Relaxed structures from a DFT study of these cases:
- dicarbonyl(cyclopentadienyl)cobalt adsorbed on a full inhibitor layer of acetic acid (bound by AcOH → C2H3O2* + ½ H2; 7.6 per nm²) on bare Ru(0001)
- the reaction [C2H3O2]* + CoCp(CO)2 → [C2H3O2]Co(C5H5)(CO)* + CO (CoCp(CO)2 = dicarbonyl(cyclopentadienyl)cobalt) at a full inhibitor layer of acetic acid (bound by AcOH → C2H3O2* + ½ H2; 7.6 per nm²) on bare Ru(0001)
- the reaction CoCp(CO)2 → C7H4CoO2* + H* (by C-H scission; CoCp(CO)2 = dicarbonyl(cyclopentadienyl)cobalt) at a full inhibitor layer of acetic acid (bound by AcOH → C2H3O2* + ½ H2; 7.6 per nm²) on bare Ru(0001)
- the reaction CoCp(CO)2 → Co(C5H5)(CO)* + CO* (CoCp(CO)2 = dicarbonyl(cyclopentadienyl)cobalt) at a full inhibitor layer of acetic acid (bound by AcOH → C2H3O2* + ½ H2; 7.6 per nm²) on bare Ru(0001)
- dicarbonyl(cyclopentadienyl)cobalt adsorbed on a full inhibitor layer of acetic acid (bound by AcOH → C2H3O2* + ½ H2; 7.6 per nm²), less one molecule per cell, on bare Ru(0001)
- the reaction CoCp(CO)2 → Co(C5H5)(CO)* + CO* (CoCp(CO)2 = dicarbonyl(cyclopentadienyl)cobalt) at a full inhibitor layer of acetic acid (bound by AcOH → C2H3O2* + ½ H2; 7.6 per nm²), less one molecule per cell, on bare Ru(0001)
- the reaction CoCp(CO)2 → C7H4CoO2* + H* (by C-H scission; CoCp(CO)2 = dicarbonyl(cyclopentadienyl)cobalt) at a full inhibitor layer of acetic acid (bound by AcOH → C2H3O2* + ½ H2; 7.6 per nm²), less one molecule per cell, on bare Ru(0001)
- the reaction [C2H3O2]* + CoCp(CO)2 → [C2H3O2]Co(C5H5)(CO)* + CO (CoCp(CO)2 = dicarbonyl(cyclopentadienyl)cobalt) at a full inhibitor layer of acetic acid (bound by AcOH → C2H3O2* + ½ H2; 7.6 per nm²), less one molecule per cell, on bare Ru(0001)

They can include metastable forms and reference structures, such as a clean host or a free molecule. Learned potentials proposed many of the starting structures, and made any amorphous part.

A slab (C31CoH41O26Ru100), relaxed in r2SCAN+rVV10 with the first 50 atoms held:
199
Lattice="13.485 0 0 -6.7425 11.6784 0 0 0 30" pbc="T T F"
Ru 0 1.557 6
Ru 2.697 1.557 6
Ru 5.394 1.557 6
Ru 8.091 1.557 6
Ru 10.788 1.557 6
Ru -1.349 3.893 6
Ru 1.348 3.893 6
Ru 4.045 3.893 6
Ru 6.742 3.893 6
Ru 9.439 3.893 6
Ru -2.697 6.229 6
Ru 0 6.229 6
Ru 2.697 6.229 6
Ru 5.394 6.229 6
Ru 8.091 6.229 6
Ru -4.046 8.564 6
Ru -1.349 8.564 6
Ru 1.348 8.564 6
Ru 4.045 8.564 6
Ru 6.742 8.564 6
Ru -5.394 10.9 6
Ru -2.697 10.9 6
Ru 0 10.9 6
Ru 2.697 10.9 6
Ru 5.394 10.9 6
Ru 1.348 0.779 8.126
Ru 4.045 0.779 8.126
Ru 6.742 0.779 8.126
Ru 9.439 0.779 8.126
Ru 12.136 0.779 8.126
Ru 0 3.114 8.126
Ru 2.697 3.114 8.126
Ru 5.394 3.114 8.126
Ru 8.091 3.114 8.126
Ru 10.788 3.114 8.126
Ru -1.349 5.45 8.126
Ru 1.348 5.45 8.126
Ru 4.045 5.45 8.126
Ru 6.742 5.45 8.126
Ru 9.439 5.45 8.126
Ru -2.697 7.786 8.126
Ru 0 7.786 8.126
Ru 2.697 7.786 8.126
Ru 5.394 7.786 8.126
Ru 8.091 7.786 8.126
Ru -4.046 10.121 8.126
Ru -1.349 10.121 8.126
Ru 1.348 10.121 8.126
Ru 4.045 10.121 8.126
Ru 6.742 10.121 8.126
Ru 0.004 1.561 10.248
Ru 4.05 3.889 10.248
Ru 2.688 6.224 10.242
Ru 5.388 6.222 10.247
Ru 4.044 8.569 10.241
Ru 6.749 8.566 10.25
Ru 5.399 10.908 10.25
Ru 2.702 1.552 10.255
Ru 5.4 1.556 10.259
Ru 8.09 1.556 10.256
Ru 10.793 1.561 10.26
Ru -1.348 3.893 10.256
Ru 1.351 3.896 10.252
Ru 6.747 3.895 10.261
Ru 9.442 3.888 10.267
Ru -2.705 6.23 10.252
Ru -0.004 6.231 10.251
Ru 8.092 6.222 10.254
Ru -4.044 8.558 10.254
Ru -1.35 8.567 10.257
Ru 1.35 8.566 10.25
Ru -5.402 10.895 10.259
Ru -2.695 10.898 10.26
Ru -0.005 10.898 10.26
Ru 2.696 10.904 10.257
Ru 5.393 7.782 12.233
Ru 1.353 0.749 12.286
Ru 4.075 0.792 12.297
Ru 6.776 0.751 12.3
Ru 9.486 0.796 12.305
Ru 12.143 0.778 12.29
Ru 0.037 3.113 12.292
Ru 2.68 3.118 12.287
Ru 5.395 3.091 12.295
Ru 8.098 3.122 12.301
Ru 10.824 3.141 12.31
Ru -1.37 5.446 12.283
Ru 4.038 5.445 12.271
Ru 9.399 5.442 12.309
Ru 1.336 5.48 12.292
Ru 6.684 5.472 12.306
Ru -2.693 7.796 12.298
Ru 0.024 7.774 12.286
Ru 2.733 7.802 12.276
Ru 8.083 7.786 12.283
Ru -4.064 10.144 12.299
Ru -1.366 10.094 12.308
Ru 1.337 10.135 12.295
Ru 4.046 10.103 12.279
Ru 6.726 10.076 12.303
O 1.401 0.577 14.344
O 12.017 0.753 14.337
O -1.452 5.337 14.339
O 4.109 5.457 14.322
O 0.182 7.641 14.34
O 2.999 7.925 14.348
O 7.949 7.853 14.335
O -2.628 7.954 14.349
O 6.958 0.573 14.357
O 9.772 0.847 14.372
O 4.229 0.941 14.367
O 5.339 2.891 14.361
O 0.261 3.097 14.354
O 2.503 3.14 14.354
O 8.13 3.302 14.351
O 11.012 3.343 14.4
O 9.14 5.312 14.374
O 6.343 5.606 14.416
O 1.297 5.697 14.361
O 6.655 9.689 14.386
O -1.48 9.887 14.371
O 4.021 9.913 14.35
O 1.283 10.282 14.367
O -4.164 10.354 14.383
C 10.906 0.82 14.927
C 4.847 1.882 14.933
C 1.382 3.102 14.926
C -1.939 4.347 14.944
C 8.56 4.337 14.93
C 5.201 5.49 14.943
C 0.795 6.707 14.921
C 7.267 8.724 14.932
C -2.075 8.925 14.932
C 3.546 8.904 14.928
C -4.743 11.325 14.943
C 0.791 11.292 14.939
C 10.947 0.855 16.428
C 5.018 1.792 16.425
C 1.38 3.105 16.427
C -1.874 4.415 16.443
C 8.378 4.371 16.421
C 5.091 5.377 16.44
C 0.921 6.822 16.413
C 7.133 8.552 16.418
C 3.665 8.832 16.423
C -2.106 8.92 16.433
C 0.877 11.347 16.436
C -4.742 11.391 16.442
H 7.343 4.126 16.644
H 6.368 7.798 16.6
H 2.726 0.465 16.749
H 4.97 0.754 16.745
H 5.977 2.224 16.703
H 5.146 4.317 16.688
H -0.828 4.466 16.737
H 3.805 7.802 16.741
H 0.977 7.872 16.689
H 1.017 0.026 16.791
H 7.572 0.699 16.778
H 11.878 1.314 16.756
H 10.086 1.393 16.819
H 0.498 2.598 16.812
H 2.278 2.629 16.809
H 1.374 4.146 16.758
H -2.366 5.332 16.772
H 8.631 5.35 16.824
H 4.122 5.748 16.768
H 1.808 6.298 16.767
H 8.068 8.18 16.835
H -2.913 8.283 16.79
H -1.156 8.527 16.8
H 4.491 9.447 16.77
H -2.223 9.936 16.808
H 1.803 10.893 16.775
H 4.174 11.511 16.804
H 4.226 2.354 16.924
H 11.151 3.549 16.908
H 9.003 3.603 16.877
H 0.033 6.394 16.884
H 2.739 9.188 16.873
H 6.826 9.473 16.905
H -4.464 10.438 16.881
H 0.043 10.785 16.862
H 5.899 5.889 16.957
H 3.215 4.16 18.437
H 0.758 5.014 19.117
O 5.438 7.915 19.289
O 1.406 8.886 19.252
C 2.917 4.56 19.392
C 4.449 7.384 19.545
C 2.036 7.962 19.524
C 1.632 5.007 19.751
Co 2.98 6.585 19.921
H 4.834 4.59 20.545
C 3.775 4.796 20.514
C 1.683 5.487 21.11
C 2.999 5.328 21.591
H 0.852 5.909 21.654
H 3.365 5.596 22.568

A slab (C30CoH41O25Ru100), relaxed in r2SCAN+rVV10 with the first 50 atoms held:
197
Lattice="13.485 0 0 -6.7425 11.6784 0 0 0 30" pbc="T T F"
Ru 0 1.557 6
Ru 2.697 1.557 6
Ru 5.394 1.557 6
Ru 8.091 1.557 6
Ru 10.788 1.557 6
Ru -1.349 3.893 6
Ru 1.348 3.893 6
Ru 4.045 3.893 6
Ru 6.742 3.893 6
Ru 9.439 3.893 6
Ru -2.697 6.229 6
Ru 0 6.229 6
Ru 2.697 6.229 6
Ru 5.394 6.229 6
Ru 8.091 6.229 6
Ru -4.046 8.564 6
Ru -1.349 8.564 6
Ru 1.348 8.564 6
Ru 4.045 8.564 6
Ru 6.742 8.564 6
Ru -5.394 10.9 6
Ru -2.697 10.9 6
Ru 0 10.9 6
Ru 2.697 10.9 6
Ru 5.394 10.9 6
Ru 1.348 0.779 8.126
Ru 4.045 0.779 8.126
Ru 6.742 0.779 8.126
Ru 9.439 0.779 8.126
Ru 12.136 0.779 8.126
Ru 0 3.114 8.126
Ru 2.697 3.114 8.126
Ru 5.394 3.114 8.126
Ru 8.091 3.114 8.126
Ru 10.788 3.114 8.126
Ru -1.349 5.45 8.126
Ru 1.348 5.45 8.126
Ru 4.045 5.45 8.126
Ru 6.742 5.45 8.126
Ru 9.439 5.45 8.126
Ru -2.697 7.786 8.126
Ru 0 7.786 8.126
Ru 2.697 7.786 8.126
Ru 5.394 7.786 8.126
Ru 8.091 7.786 8.126
Ru -4.046 10.121 8.126
Ru -1.349 10.121 8.126
Ru 1.348 10.121 8.126
Ru 4.045 10.121 8.126
Ru 6.742 10.121 8.126
Ru 0.006 1.562 10.243
Ru 4.048 3.889 10.245
Ru 2.687 6.224 10.24
Ru 5.389 6.225 10.248
Ru 1.349 8.568 10.249
Ru 4.046 8.567 10.241
Ru 2.703 1.552 10.255
Ru 5.4 1.554 10.255
Ru 8.093 1.554 10.253
Ru 10.79 1.561 10.256
Ru -1.348 3.894 10.256
Ru 1.35 3.896 10.251
Ru 6.748 3.896 10.254
Ru 9.443 3.893 10.266
Ru -2.707 6.229 10.255
Ru -0.006 6.231 10.252
Ru 8.089 6.224 10.267
Ru -4.044 8.561 10.262
Ru -1.352 8.566 10.256
Ru 6.746 8.568 10.26
Ru -5.402 10.892 10.262
Ru -2.699 10.897 10.259
Ru -0.004 10.898 10.257
Ru 2.697 10.905 10.258
Ru 5.405 10.901 10.252
Ru 5.389 7.784 12.24
Ru 1.358 0.754 12.286
Ru 4.079 0.794 12.301
Ru 6.778 0.754 12.295
Ru 9.489 0.795 12.313
Ru 12.142 0.784 12.272
Ru 0.038 3.114 12.291
Ru 2.678 3.121 12.288
Ru 5.394 3.091 12.285
Ru 8.098 3.118 12.288
Ru 10.823 3.138 12.306
Ru -1.373 5.445 12.287
Ru 4.033 5.446 12.271
Ru 9.395 5.438 12.321
Ru 1.333 5.481 12.29
Ru 6.676 5.457 12.305
Ru -2.69 7.799 12.303
Ru 0.023 7.775 12.287
Ru 2.73 7.801 12.275
Ru 8.086 7.779 12.297
Ru -4.064 10.147 12.303
Ru -1.366 10.1 12.299
Ru 1.337 10.137 12.295
Ru 4.046 10.097 12.279
Ru 6.728 10.074 12.331
H 7.39 7.386 14.109
O 1.423 0.592 14.34
O 6.958 0.588 14.346
O 12.042 0.764 14.293
O 5.334 2.917 14.336
O 0.258 3.095 14.349
O 2.498 3.147 14.349
O 8.132 3.255 14.326
O -1.471 5.331 14.344
O 4.088 5.481 14.322
O 1.28 5.684 14.35
O 0.174 7.631 14.343
O 2.954 7.932 14.344
O 3.987 9.912 14.339
O 9.8 0.828 14.394
O 4.24 0.96 14.377
O 11.004 3.333 14.386
O 9.105 5.28 14.4
O 6.322 5.528 14.404
O -2.592 7.973 14.363
O -1.451 9.907 14.353
O 6.592 9.861 14.415
O 1.269 10.29 14.366
O -4.146 10.37 14.377
H -4.634 8.229 14.829
C 10.948 0.773 14.918
C 4.836 1.923 14.931
C 1.378 3.09 14.926
C -1.968 4.342 14.944
C 8.553 4.272 14.937
C 5.178 5.522 14.946
C 0.756 6.675 14.923
C -2 8.933 14.937
C 3.459 8.933 14.927
C -4.735 11.334 14.944
C 0.769 11.299 14.935
C 7.824 7.904 15.002
C 6.946 9.06 15.329
H 7.826 7.121 15.753
C 11.096 0.718 16.408
C 4.984 1.913 16.425
C 1.377 3.042 16.426
C 8.369 4.244 16.425
C -1.945 4.399 16.443
C 5.091 5.602 16.444
C 0.806 6.712 16.422
C -1.952 8.926 16.433
C 3.501 8.908 16.422
C -4.764 11.368 16.442
C 0.809 11.363 16.433
O 6.548 9.273 16.517
H 7.3 4.28 16.623
H 5.019 11.562 16.636
H 7.862 0.684 16.737
H 11.593 1.632 16.735
H 5.999 2.218 16.676
H 4.076 5.868 16.733
H 4.31 8.248 16.737
H 1.023 0.092 16.776
H 2.778 0.345 16.79
H 4.782 0.925 16.831
H 0.481 2.54 16.784
H 2.258 2.524 16.79
H 8.74 3.292 16.809
H 1.398 4.065 16.806
H -0.92 4.245 16.778
H -2.274 5.385 16.772
H -0.028 6.132 16.818
H 1.741 6.279 16.774
H 5.805 6.326 16.848
H 0.7 7.732 16.777
H -2.333 7.991 16.833
H 2.566 8.524 16.819
H -0.925 9.088 16.753
H -2.554 9.755 16.809
H 3.715 9.896 16.812
H 1.482 10.613 16.839
H -0.197 11.192 16.816
H 10.141 0.614 16.917
H 4.292 2.635 16.86
H 10.911 3.633 16.882
H 5.325 4.626 16.868
H 8.858 5.076 16.918
H -4.627 10.378 16.871
C 8.385 7.71 18.044
O 9.343 7.052 18.077
Co 7 8.659 18.26
H 4.921 10.594 18.625
H 4.284 8.028 19.114
C 5.53 9.891 19.171
C 5.199 8.52 19.402
C 6.8 10.179 19.728
H -6.183 11.133 19.727
C 6.304 7.932 20.051
C 7.303 8.954 20.244
H 6.398 6.9 20.352
H 8.262 8.805 20.717

A slab (C29CoH38O24Ru100), relaxed in r2SCAN+rVV10 with the first 50 atoms held:
192
Lattice="13.485 0 0 -6.7425 11.6784 0 0 0 30" pbc="T T F"
Ru 0 1.557 6
Ru 2.697 1.557 6
Ru 5.394 1.557 6
Ru 8.091 1.557 6
Ru 10.788 1.557 6
Ru -1.349 3.893 6
Ru 1.348 3.893 6
Ru 4.045 3.893 6
Ru 6.742 3.893 6
Ru 9.439 3.893 6
Ru -2.697 6.229 6
Ru 0 6.229 6
Ru 2.697 6.229 6
Ru 5.394 6.229 6
Ru 8.091 6.229 6
Ru -4.046 8.564 6
Ru -1.349 8.564 6
Ru 1.348 8.564 6
Ru 4.045 8.564 6
Ru 6.742 8.564 6
Ru -5.394 10.9 6
Ru -2.697 10.9 6
Ru 0 10.9 6
Ru 2.697 10.9 6
Ru 5.394 10.9 6
Ru 1.348 0.779 8.126
Ru 4.045 0.779 8.126
Ru 6.742 0.779 8.126
Ru 9.439 0.779 8.126
Ru 12.136 0.779 8.126
Ru 0 3.114 8.126
Ru 2.697 3.114 8.126
Ru 5.394 3.114 8.126
Ru 8.091 3.114 8.126
Ru 10.788 3.114 8.126
Ru -1.349 5.45 8.126
Ru 1.348 5.45 8.126
Ru 4.045 5.45 8.126
Ru 6.742 5.45 8.126
Ru 9.439 5.45 8.126
Ru -2.697 7.786 8.126
Ru 0 7.786 8.126
Ru 2.697 7.786 8.126
Ru 5.394 7.786 8.126
Ru 8.091 7.786 8.126
Ru -4.046 10.121 8.126
Ru -1.349 10.121 8.126
Ru 1.348 10.121 8.126
Ru 4.045 10.121 8.126
Ru 6.742 10.121 8.126
Ru 0.004 1.563 10.247
Ru 2.69 6.225 10.249
Ru 5.389 6.225 10.248
Ru -4.045 8.557 10.249
Ru 4.047 8.565 10.243
Ru 6.746 8.562 10.243
Ru -5.394 10.898 10.244
Ru 5.396 10.907 10.24
Ru 2.703 1.554 10.257
Ru 5.399 1.553 10.262
Ru 8.09 1.554 10.259
Ru 10.79 1.561 10.261
Ru -1.349 3.892 10.258
Ru 1.351 3.898 10.256
Ru 4.052 3.89 10.252
Ru 6.746 3.896 10.261
Ru 9.439 3.89 10.268
Ru -2.705 6.227 10.252
Ru -0.003 6.23 10.255
Ru 8.087 6.227 10.256
Ru -1.351 8.566 10.26
Ru 1.351 8.567 10.254
Ru -2.699 10.895 10.262
Ru -0.004 10.897 10.263
Ru 2.698 10.902 10.26
Ru 5.428 7.802 12.245
Ru 6.729 10.089 12.248
Ru 1.351 0.74 12.284
Ru 6.773 0.747 12.306
Ru 4.065 0.784 12.307
Ru 9.485 0.789 12.311
Ru 12.141 0.774 12.285
Ru 0.036 3.111 12.295
Ru 2.678 3.121 12.29
Ru 5.393 3.083 12.301
Ru 8.094 3.122 12.298
Ru 10.818 3.14 12.311
Ru -1.371 5.444 12.284
Ru 4.047 5.449 12.283
Ru 1.337 5.482 12.302
Ru 6.69 5.489 12.316
Ru 9.392 5.452 12.314
Ru -2.708 7.789 12.298
Ru 0.024 7.774 12.291
Ru 2.74 7.806 12.288
Ru 8.066 7.795 12.271
Ru -4.098 10.114 12.296
Ru -1.379 10.092 12.311
Ru 1.342 10.133 12.3
Ru 4.075 10.092 12.288
O 1.316 0.487 14.35
O 12.017 0.735 14.336
O 8.134 3.295 14.338
O -1.452 5.331 14.336
O 4.147 5.475 14.338
O 0.166 7.64 14.345
O 6.93 0.55 14.364
O 9.772 0.82 14.382
O 4.178 0.931 14.383
O 5.309 2.876 14.36
O 0.254 3.071 14.361
O 2.492 3.124 14.352
O 11.012 3.338 14.404
O 9.125 5.318 14.397
O 6.381 5.647 14.42
O 1.294 5.702 14.373
O -2.672 7.937 14.357
O 2.999 7.95 14.368
O 4.185 9.849 14.367
O -1.548 9.885 14.375
O -4.429 10.16 14.381
O 1.284 10.271 14.373
C 10.907 0.793 14.934
C 4.763 1.899 14.943
C 1.376 3.044 14.933
C -1.92 4.334 14.946
C 8.58 4.31 14.935
C 0.774 6.704 14.933
C -2.122 8.912 14.939
C 3.634 8.871 14.946
C -5.02 11.129 14.936
C 0.736 11.253 14.945
C 5.238 5.558 14.956
C 10.96 0.804 16.433
C 4.831 1.91 16.444
C 1.403 2.904 16.427
C 8.466 4.262 16.43
C -1.805 4.388 16.443
C 0.862 6.815 16.428
C 3.802 8.789 16.436
C -2.147 8.924 16.44
C -5.304 11.017 16.408
C 0.711 11.271 16.445
C 5.16 5.587 16.457
H 5.873 2.022 16.744
H 2.115 2.126 16.696
H 7.437 4.024 16.688
H -0.755 4.515 16.7
H 1.131 7.838 16.689
H 4.848 8.966 16.696
H -5.491 9.975 16.666
H -6.162 11.632 16.671
H 7.893 0.525 16.8
H 10.099 1.326 16.846
H 11.887 1.264 16.768
H 0.419 2.649 16.812
H 4.27 2.767 16.819
H 9.091 3.448 16.8
H -2.345 5.265 16.804
H 4.124 5.672 16.777
H 1.597 6.121 16.829
H 5.748 6.419 16.85
H 3.482 7.824 16.814
H -2.726 8.087 16.822
H -1.123 8.867 16.811
H -2.575 9.869 16.779
H -0.327 11.237 16.775
H 4.207 11.453 16.792
H 4.422 0.991 16.86
H 11.295 3.49 16.915
H 1.745 3.842 16.871
H 5.575 4.661 16.852
H 8.772 5.198 16.887
H -0.117 6.605 16.861
H 3.208 9.571 16.913
H 1.249 10.42 16.856
H -4.436 11.365 16.974
H 8.249 7.472 17.158
C 8.226 7.503 18.238
H -4.334 9.475 18.722
H 7.19 5.611 18.798
C 7.674 6.526 19.105
C -4.783 8.557 19.068
O 5.838 11.034 19.16
C 6.182 9.94 19.262
Co 6.688 8.309 19.406
O 3.996 7.335 19.526
C 5.077 7.73 19.483
C 8.508 8.197 20.446
C 7.868 6.947 20.469
H 7.548 6.404 21.344
H -4.71 8.799 21.299

A slab (C29CoH38O24Ru100), relaxed in r2SCAN+rVV10 with the first 50 atoms held:
192
Lattice="13.485 0 0 -6.7425 11.6784 0 0 0 30" pbc="T T F"
Ru 0 1.557 6
Ru 2.697 1.557 6
Ru 5.394 1.557 6
Ru 8.091 1.557 6
Ru 10.788 1.557 6
Ru -1.349 3.893 6
Ru 1.348 3.893 6
Ru 4.045 3.893 6
Ru 6.742 3.893 6
Ru 9.439 3.893 6
Ru -2.697 6.229 6
Ru 0 6.229 6
Ru 2.697 6.229 6
Ru 5.394 6.229 6
Ru 8.091 6.229 6
Ru -4.046 8.564 6
Ru -1.349 8.564 6
Ru 1.348 8.564 6
Ru 4.045 8.564 6
Ru 6.742 8.564 6
Ru -5.394 10.9 6
Ru -2.697 10.9 6
Ru 0 10.9 6
Ru 2.697 10.9 6
Ru 5.394 10.9 6
Ru 1.348 0.779 8.126
Ru 4.045 0.779 8.126
Ru 6.742 0.779 8.126
Ru 9.439 0.779 8.126
Ru 12.136 0.779 8.126
Ru 0 3.114 8.126
Ru 2.697 3.114 8.126
Ru 5.394 3.114 8.126
Ru 8.091 3.114 8.126
Ru 10.788 3.114 8.126
Ru -1.349 5.45 8.126
Ru 1.348 5.45 8.126
Ru 4.045 5.45 8.126
Ru 6.742 5.45 8.126
Ru 9.439 5.45 8.126
Ru -2.697 7.786 8.126
Ru 0 7.786 8.126
Ru 2.697 7.786 8.126
Ru 5.394 7.786 8.126
Ru 8.091 7.786 8.126
Ru -4.046 10.121 8.126
Ru -1.349 10.121 8.126
Ru 1.348 10.121 8.126
Ru 4.045 10.121 8.126
Ru 6.742 10.121 8.126
Ru 0.006 1.567 10.241
Ru 2.705 1.554 10.244
Ru 4.055 3.889 10.243
Ru 2.689 6.221 10.241
Ru 5.402 6.232 10.245
Ru 1.35 8.562 10.25
Ru 4.047 8.563 10.244
Ru 6.745 8.564 10.225
Ru -5.394 10.884 10.243
Ru 5.398 10.907 10.241
Ru 5.404 1.553 10.256
Ru 8.095 1.551 10.251
Ru 10.794 1.559 10.255
Ru -1.344 3.897 10.26
Ru 1.351 3.897 10.252
Ru 6.747 3.897 10.261
Ru 9.443 3.898 10.268
Ru -2.717 6.235 10.276
Ru -0.007 6.227 10.257
Ru 8.098 6.234 10.27
Ru -4.048 8.544 10.265
Ru -1.357 8.557 10.264
Ru -2.701 10.893 10.256
Ru 0 10.897 10.252
Ru 2.703 10.901 10.255
Ru 5.421 7.795 12.241
Ru 6.736 10.097 12.25
Ru 1.355 0.749 12.267
Ru 6.781 0.745 12.299
Ru 4.07 0.787 12.287
Ru 9.497 0.782 12.308
Ru 12.152 0.77 12.273
Ru 0.045 3.11 12.3
Ru 2.689 3.119 12.271
Ru 5.397 3.08 12.296
Ru 8.102 3.107 12.278
Ru 10.823 3.133 12.294
Ru -1.377 5.443 12.308
Ru 4.048 5.449 12.268
Ru 1.338 5.483 12.296
Ru 6.689 5.462 12.315
Ru -2.696 7.8 12.345
Ru 0.022 7.772 12.289
Ru 2.74 7.801 12.273
Ru -4.079 10.133 12.3
Ru -1.365 10.1 12.281
Ru 1.349 10.131 12.288
Ru 4.078 10.088 12.278
Ru 9.394 5.433 12.354
Ru 8.046 7.803 12.528
O 1.352 0.574 14.321
O 12.063 0.698 14.321
O 4.19 0.921 14.349
O 2.546 3.165 14.317
O 8.137 3.174 14.296
O 11.028 3.264 14.345
O 4.127 5.483 14.318
O 0.161 7.647 14.339
O 2.963 7.947 14.34
O -1.455 9.974 14.308
O 6.958 0.553 14.361
O 9.818 0.779 14.385
O 5.328 2.855 14.365
O 0.309 3.117 14.376
O -1.47 5.275 14.383
O 6.364 5.483 14.403
O 1.29 5.713 14.364
C 7.901 7.865 14.369
O -2.588 8.041 14.425
O 4.205 9.811 14.355
O -4.25 10.329 14.377
O 1.314 10.276 14.355
O 9.114 5.19 14.456
C 10.957 0.743 14.926
C 4.789 1.866 14.93
C 1.441 3.19 14.924
C -1.9 4.232 14.941
C 8.538 4.179 14.946
C 5.221 5.452 14.938
C 0.758 6.707 14.929
C 3.575 8.875 14.925
C -2.037 9.048 14.944
C -4.83 11.302 14.929
C 0.774 11.259 14.935
O 7.762 7.927 15.541
C 11.025 0.727 16.427
C 4.847 1.804 16.429
C 1.52 3.304 16.418
C -1.77 4.088 16.423
C 8.282 4.07 16.42
C 5.136 5.383 16.432
C 0.815 6.8 16.424
C 3.577 8.866 16.422
C -2.048 9.209 16.431
C -4.885 11.324 16.422
C 0.836 11.274 16.435
H 7.234 3.811 16.543
H -1.331 3.117 16.631
H 0.931 0.116 16.75
H 2.448 3.806 16.687
H 5.06 4.334 16.717
H 1.02 7.831 16.708
H -1.685 10.198 16.695
H 1.824 11.629 16.727
H 2.699 0.23 16.796
H 4.765 0.771 16.759
H 12.041 0.935 16.756
H 10.337 1.461 16.845
H 5.779 2.237 16.788
H 4.011 2.366 16.846
H 8.864 3.239 16.821
H 0.676 3.858 16.811
H -1.169 4.881 16.848
H 4.229 5.883 16.77
H 1.571 6.133 16.831
H -0.164 6.538 16.83
H 3.398 7.863 16.798
H -3.061 9.066 16.805
H 4.519 9.258 16.792
H 2.771 9.511 16.771
H -4.81 10.312 16.81
H 0.691 10.268 16.825
H 3.994 11.419 16.787
H 6.84 0.269 16.852
H 1.511 2.304 16.856
H 10.733 4.13 16.886
H 6.022 5.814 16.891
H -1.42 8.446 16.89
H 8.497 4.993 16.951
C -3.915 6.997 17.46
Co 8.07 7.788 17.498
O -2.887 6.494 17.635
H 6.299 10.047 17.745
H 5.209 7.6 18.016
C 6.725 9.226 18.302
C 6.148 7.916 18.433
C 7.95 9.254 18.994
H -4.872 10.097 19.109
C 7.028 7.115 19.172
H 6.889 6.08 19.442
C 8.173 7.929 19.49
H 9.036 7.605 20.052
